Calculated properties

[r²SCAN] cubic Sr3MgGe2 [Pn-3m] (remark: doubtful: the cell and its end members may not have kept one structure): energy of mixing from Mg2Ge and Sr2Ge in the Fm-3m structure = 107.8 meV/atom